Computed values

Compound & Symmetry & Case & Functional & Remark & Net p spin on the atom (in its PAW sphere) [electrons] \\
\hline
HfSiO4 & I41/amd & F on O's site next to La on Hf's site, charge -1, spin 1/2, about Cs symmetry, nucleus: O with 1 Si at 1.64 Å and 2 Hf at 2.08 to 2.18 Å, 1.64 Å from the atom with the most spin & HSE06 & this charge is never the stable one & 0.042 \\
MgO & Fm-3m & B on Mg's site next to Na on Mg's site, charge -1, spin 1/2, about Cs symmetry, nucleus: O with 5 Mg at 1.96 to 2.05 Å, 2.76 Å from the atom with the most spin & HSE06 & - & 0.017 \\
diamond (C) & - & (O$_{\mathrm{C}}$ + N$_{\mathrm{C}}$) complex, charge 0, spin 1/2, about Cs symmetry, nucleus: O with 2 C at 1.39 Å, part of the defect, 2.01 Å from the atom with the most spin & HSE06 & - & 0.067 \\
quartz (SiO$_2$) & P3$_2$21 & (Sn$_{\mathrm{Si}}$ + P$_{\mathrm{Si}}$) complex, charge 0, spin 1/2, about C1 symmetry, nucleus: O with 1 Si at 1.59 Å and 1 Sn at 1.97 Å, 1.97 Å from the atom with the most spin & HSE06 & - & 0.019 \\
monoclinic ZrO2 & P21/c & Y on Zr's site, charge 0, spin 1/2, about C1 symmetry, nucleus: O with 2 Zr at 2.17 to 2.19 Å and 1 Y at 2.37 Å, with the most spin & HSE06 & a lower, rearranged state exists & 0.654 \\
cubic Y$_2$O$_3$ & Ia-3 & (Hf$_{\mathrm{Y}}$ + Hf$_{\mathrm{Y}}$) complex, charge -1, spin 1/2, on the Y site with 6 O at a mean 2.28 Å and the Y site with 6 O at a mean 2.28 Å, about C1 symmetry, nucleus: O with 4 Y at 2.23 to 2.34 Å, 2.27 Å from the atom with the most spin & HSE06 & - & 0.011 \\
β-Ga2O3 & C2/m & Al on Ga's site next to Li on Ga's site, charge +1, spin 3/2, on the Ga site with 4 O at a mean 1.84 Å and the Ga site with 6 O at a mean 2.00 Å, about C1 symmetry, nucleus: O with 3 Ga at 1.85 to 2.00 Å, 4.98 Å from the atom with the most spin & HSE06 & the ground state is unsure & 0.125 \\
wurtzite GaN & P6$_3$mc & (v$_{\mathrm{N}}$ + In$_{\mathrm{Ga}}$) complex, charge 0, spin 1/2, about Cs symmetry, nucleus: N with 4 Ga at 1.94 to 1.96 Å, 1.95 Å from the atom with the most spin, mean of 2 alike & HSE06 & - & 0.013 \\
HfZrO$_4$ & Pc & (Ta$_{\mathrm{Hf}}$ + Al$_{\mathrm{Hf}}$) complex, polar orthorhombic phase, Hf and Zr in alternate (001) planes, charge +1, spin 1/2, about C1 symmetry, nucleus: O with 1 Al at 1.96 Å, 1 Hf at 2.05 Å and 1 Zr at 2.19 Å, 2.41 Å from the atom with the most spin & HSE06 & - & 0.126 \\
α-Al$_2$O$_3$ & R-3c & (F$_{\mathrm{O}}$ + F$_{\mathrm{O}}$) complex, charge +1, spin 1/2, about C2 symmetry, nucleus: O with 4 Al at 1.86 to 1.99 Å, 1.99 Å from the atom with the most spin & HSE06 & this charge is never the stable one & 0.059 \\
Si2N2O & Cmc21 & Ni on Si's site, charge 0, spin 2, about C1 symmetry, nucleus: N with 2 Si at 1.70 Å and 1 Ni at 1.84 Å, 1.84 Å from the atom with the most spin & HSE06 & - & 0.211 \\
HfO2 & Pca21 & Mg on Hf's site next to N on O's site, charge +2, spin 1/2, on the O site with 3 Hf at a mean 2.10 Å, about C1 symmetry, nucleus: O with 1 N at 1.34 Å, 1 Mg at 2.09 Å and 2 Hf at 2.39 to 2.83 Å, 1.34 Å from the atom with the most spin & HSE06 & the electron may be partly the host's own & 0.156 \\
β-Si$_3$N$_4$ & P6$_3$/m & Pd$_{\mathrm{Si}}$ defect, charge +1, spin 1/2, about Cs symmetry, nucleus: N with 2 Si at 1.75 Å and 1 Pd at 1.98 Å, 1.98 Å from the atom with the most spin & HSE06 & - & 0.092 \\
2H-AlN & - & (H$_{\mathrm{i}}$ + Sc$_{\mathrm{Al}}$) complex, charge 0, spin 1/2, about Cs symmetry, nucleus: N with 3 Al at 1.87 to 1.88 Å, 1 Sc at 2.11 Å and 1 H at 2.15 Å, 2.15 Å from the atom with the most spin & HSE06 & this charge is never the stable one & 0.046 \\
rutile GeO2 & P42/mnm & Sc on Ge's site, charge 0, spin 1/2, about Cs symmetry, nucleus: O with 3 Ge at 1.89 to 1.91 Å, 2.61 Å from the atom with the most spin, mean of 2 alike & HSE06 & - & 0.034 \\
ZrSiO$_4$ & I4$_1$/amd & (v$_{\mathrm{O}}$ + F$_{\mathrm{O}}$) complex, charge -2, spin 1/2, about Cs symmetry, nucleus: O with 1 Si at 1.73 Å and 2 Zr at 2.10 to 2.23 Å, 3.89 Å from the atom with the most spin, mean of 2 alike & HSE06 & - & 0.003 \\